Calculations on a Ge-on-Zn substitution in zincblende ZnS (No. 216) (charge +2, atom: Zn with 4 S at 2.30 to 2.46 Å, 3.9 Å from the defect) with r2SCAN yield a Bader charge of Zn (ground state) of 0.95 e and a change in the Bader charge of Zn (from the perfect crystal) of 0.00 e.